AlSb (F-43m), Si on Sb's site, charge -1; r²SCAN; Si–Al distance to the 4 nearest Al neighbors: 2.45 Å; Si–Al bond-stretching stiffness for each of the 4 Al atoms closest to Si: 6.1 eV/Å²
zinc telluride, Zn-site Ni; r2SCAN+rVV10; shortest Ni–Te bond length, q = 0: 2.55 Å; off-center displacement of Ni (charge state 0): 0.10 Å; shortest Ni–Te bond length, q = -1: 2.53 Å; off-center displacement of Ni (charge state -1): 0.03 Å
the gas-phase ion-pair formation e⁻ + MgHEt → MgEt⁺ + H⁻ + e⁻; CCSD(T)//ωB97X-D3(BJ) (remark: not checked against measurements); thermodynamic energy threshold E_thr at 0 K: 8.62 eV
aqueous cleavage of the Si-Si bond of Si(OSiH3)3-SiH3 (a cluster model of silicon under its native oxide) by water, model with 3 extra explicit waters, reacting associatively in pure water; ωB97M-V/SMD//B3LYP-D4 (remark: this method missed its lab check; the change with temperature is unreliable); Gibbs free energy barrier at 80 °C (largest rise from the reactants or any preceding minimum): 123.8 kJ/mol; base-10 logarithm of the per-bond Eyring rate (s⁻¹) in neat water at 80 °C: -5.4; Gibbs free energy barrier at 160 °C (largest rise from the reactants or any preceding minimum): 137.6 kJ/mol; base-10 logarithm of the per-bond Eyring rate (s⁻¹) in neat water at 160 °C: -3.6
hydroxylated cubic bixbyite In₂O₃(111) (3.4 bridging OH/nm²), C atom (in C9H24HfN3; bonded to 3 H and N; C-N 1.45 Å) of the adsorbed product of the step O-H* + Hf(NEtMe)4 → O-Hf(NEtMe)3* + HNEtMe, at a coverage of 0.56/nm²; r2SCAN ΔSCF on r2SCAN+rVV10 geometries (remark: its lab check passed, but had no case like this; the product may have lower forms); BE(C 1s) relative to E_vac of the surface prior to adsorption (single-line experimental calibration): 289.51 eV
fcc rhodium (111) junction containing 12.4 chlorine atoms per square nanometre at the interface, listed from the bottom up, close-packed rows parallel, the two leads twinned; RPBE (remark: the same calculation in r2SCAN missed its lab check; an idealized interface; a small or negative work is unsure); work of separation for the easiest cleavage plane: -0.04 J/m2
decomposition of adsorbed Al(N(CH₃)₂)Cl to surface-bound Al(N(CH₃)₂) and an adsorbed chlorine atom on the Al/Ni-terminated (110) surface of NiAl; RPBE//rev-vdW-DF2 (remark: this method puts whole depositions too far uphill); ΔE of reaction with adsorbates at infinite separation: 0.79 eV
AlCu (C2/m, No. 12), (110) surface, outer planes as cut: Al/Cu/Cu/Cu at depths of 0.0/0.2/0.6/1.0 Å, axes: 12.1 × 4.1 × 6.9 Å; r2SCAN+rVV10//rev-vdW-DF2 (remark: not checked against measurements); work function Φ: 4.50 eV
bare Mo(110), reaction Mo(NMe2)4 → C8H23MoN4* + H* (by C-H scission; Mo(NMe2)4 = tetrakis(dimethylamido)molybdenum) at a full inhibitor layer of bis(dimethylamino)dimethylsilane (bound by SiMe2(NMe2)2 → SiC6H17N2* + ½ H2; 2.0 per nm²), 1.54 nm² cell; rev-vdW-DF2//r2SCAN+rVV10 (remark: not checked against measurements; its electronic state is in doubt; the inhibitors move aside, over an unknown barrier); reaction barrier from the adsorbed state: 1.68 eV
interstitial oxygen near the interface between amorphous HfO₂ and the underlying amorphous InGaZnO₄, on the a-InGaZnO₄ side, 1.4 Å from interface 1, bonds: 1 O at charge +2, 1 Ga and 3 Zn at charge -2; TASK (remark: one site in one model; the glass itself may hold the carrier; includes a wider rearrangement of the stack; the defect moves or rebonds away from this site; not converged with the cell's size; the same calculation in HSE06 missed its lab check); ε(+2/0) − E_VBM, a-InGaZnO₄: 0.51 eV
bare monoclinic WO3(001), ordered monolayer of the thiol C12H10S (R-SH → RS* + H*, R = biphenyl-4-yl, H* on a surface anion), 1.84 molecules per nm², 1 per cell; BEEF-vdW on rev-vdW-DF2 geometries (remark: not checked against measurements; protons moved, so the layer isn't quite the equation's product); energy of reaction per attached molecule starting from the unfunctionalised substrate and the gas (negative if downhill): -0.85 eV
gallium(III) phosphide, O interstitial defect, uncharged; r²SCAN; minimum oxygen–phosphorus separation r_min: 1.57 Å; minimum oxygen–gallium separation r_min: 1.84 Å; interatomic distance r_O–Ga (2nd nearest Ga): 2.75 Å; interatomic distance r_O–P (2nd nearest P): 3.01 Å; O–P distance (3rd nearest P atom): 3.08 Å
Al,F-codoped t-HfO₂ (P42/nmc) with 3.12% Al on the cation sublattice and 1.56% F on the anion sublattice, 0 GPa, Hf₃₁AlO₆₃F quasirandom supercell, single configuration; LDA (remark: the same calculation in r2SCAN+rVV10 missed its lab check; the tetragonal cell is distorted, and is tetragonal only on average); total energy difference with respect to the polar Pca2_1 polymorph: 49.1 meV per formula unit
NiAs-type platinum monobismuthide; LAK (remark: not checked against measurements); Sharvin conductance per unit area through the (0001) plane: 0.695 ×10¹⁵ S/m²; Sharvin conductance per unit area through the (101̄0) plane: 0.792 ×10¹⁵ S/m²; Sharvin conductance per unit area through the (112̄0) plane: 0.806 ×10¹⁵ S/m²; Sharvin conductance per unit area through the (101̄1) plane: 0.756 ×10¹⁵ S/m²; ballistic conductance per area, mean over all planes: 0.751 ×10¹⁵ S/m²
dicopper oxide (Pn3̄m, No. 224), O-site H, using elemental reference phases for the atomic chemical potentials; rev-vdW-DF2 with HSE06 band edges (remark: not checked against measurements); defect formation energy E^f for a mid-gap Fermi level: 2.73 eV; equilibrium charge state for a mid-gap Fermi level: 1 e
amorphous HfO₂ sandwiched between W(110) electrodes with 6.2 additional O atoms/nm², W atom (bonded to 2 O at 2.14 to 2.23 Å and 6 W at 2.60 to 3.35 Å; in the electrode's outer plane) in a stack; r²SCAN (remark: one small model of the interface; the stack has a lower, rebuilt form); topological (Bader) charge of W in the ground state: 0.46 e
non-crystalline InGaZnO₄, O atom (neighbours Ga at 1.98 Å (which has 4 O), In at 2.13 Å (5 O), Zn at 2.16 Å (5 O), In at 2.20 Å (5 O); 2.27 Å from the defect) at an O vacancy (charge +2; the missing O was bonded to 1 In, 2 Ga and 1 Zn; nearest metals Ga at 2.3 Å, In at 2.4 Å, Ga at 2.5 Å, Ga at 2.8 Å and Zn at 2.9 Å), spectrum broadened by 1 eV, photon energies calibrated using the experimental ZnO peak; r2SCAN with half a core hole (remark: such values missed their lab check; a learned potential made the glass); oxygen K-edge XAS onset (0.25 Mb cross-section threshold): 531.53 eV; O K-edge XAS centroid (528–548 eV): 538.95 eV; X-ray absorption peak energy Ep (O K edge, 1st of 4 peaks): 534.0 eV; O K-edge absorption peak energy (2nd of 4 peaks): 538.6 eV; O K-edge XANES peak position (peak 3 of 4): 540.7 eV; photon energy of the 4th of 4 absorption maxima at the oxygen K edge: 544.9 eV
gaseous BMe2(iBu); PBE0-D3(BJ); shortest B-C distance, centre to ligand: 1.568 Å; max. B-C bond length (central atom to ligand): 1.571 Å; IAO atomic charge at the B center: 0.39 e; q_Bader(B), central atom: 2.00 e
cyclo-[CH₂CH₂CHCHCH] on Si-terminated Mo₃Si(110); RPBE//rev-vdW-DF2 (remark: the same calculation in rev-vdW-DF2 missed its lab check); formation energy relative to CH₄(g) and H₂(g): 5.87 eV
the reaction Al(CH3CH(CH2)CH3)F* → Al(CH3CH(CH2)CH3)* + F* on Al/Rh-terminated RhAl(110); RPBE//rev-vdW-DF2 (remark: this method puts whole depositions too far uphill); ΔE of reaction with adsorbates at infinite separation: 0.54 eV
HF₂⁻-induced splitting of GeCl(OH)₂-OGeH₃ (GeO₂ model cluster) at its Ge–O bond under aqueous conditions, 3 additional explicit water molecules, 1 M etchant, associative mechanism; LC-ωPBE-D3(BJ)/SMD//B3LYP-D4 (remark: this method missed its lab check); Gibbs free energy barrier at 25 °C (largest rise from the reactants or any preceding minimum): 33.8 kJ/mol; log10 of the Eyring rate constant per bond (s⁻¹) at 25 °C and 1 M etchant: 6.9
HBr-adsorbed β-Ga₂O₃(010) (rearranged, initially clean, 5.1 molecules/nm²), removal of one surface atom as H2O(g), lateral cell area of 1.37 nm²; rev-vdW-DF2//r2SCAN+rVV10 (remark: not checked against measurements; a rebuilt layer, which a real surface needn't reach; an upper bound); energy cost of removal at the easiest site found, with any ligands abstracted from the surface: 2.01 eV
an N dangling bond (backed by two Si) near the interface of Si3N4 on Si(001), 4.4 Å into the amorphous Si3N4 from interface 1, total charge 0, reaction: N• + H2 → N-H + H; r2SCAN + transition-state theory with a kT/h prefactor (remark: one path at one site in one model; the products have a lower arrangement; not checked against measurements); log10 of the backward rate constant in s⁻¹, including ZPE correction, at 125 °C: 8.8; log10 of the backward rate constant in s⁻¹, including ZPE correction, at 400 °C: 10.7
polar Pca2_1 HfO₂(001) slab between two RhAl(110) electrodes held at the same potential, single-domain slab with 8 cation planes, RhAl in the CsCl structure strained to fit it, atomically abrupt interfaces, polarization measured from the cubic fluorite structure; PBEsol on r2SCAN+rVV10 geometries (remark: the same calculation in HSE06 missed its lab check); electron Schottky barrier height with polarization pointing away from the interface: 1.77 eV; n-type SBH (polarization into the interface): 2.12 eV; Φp (P pointing away from the interface): 2.65 eV; Schottky barrier for holes ΦBp (P toward the contact): 2.30 eV